First-principles data

crystal, case, functional, remark, result
Ru(0001) surface covered by a quarter monolayer of oxygen on hcp sites in a (2×2) pattern, "bis(ethylcyclopentadienyl)ruthenium adsorbed on a full inhibitor layer of aniline (bound by aniline → C6H6N* + ½ H2; 4.0 per nm²), less one molecule per cell,, 1.76 nm² cell, gas at 10 Pa", transition-state theory on optB88-vdW//r2SCAN+rVV10, not checked against measurements; with estimated vibrations, "log10 of the equilibrium fractional coverage by the intact molecule, ignoring reactions (250 °C) -4.8"
bare Pt(111) slab, "MoO2Cl2 adsorbed on a full inhibitor layer of acetic acid (bound by AcOH → C2H3O2* + ½ H2; 7.2 per nm²), less one molecule per cell,, 1.67 nm² cell", transition-state theory on optB88-vdW//r2SCAN+rVV10, not checked against measurements; with estimated vibrations, Arrhenius activation energy of molecular desorption (400 °C) 0.66 eV; log10 of the rate constant of molecular desorption in s⁻¹ (250 °C) 10.0; log10 of the rate constant of molecular desorption in s⁻¹ (400 °C) 11.5; log10 of the rate constant of molecular desorption in s⁻¹ (550 °C) 12.4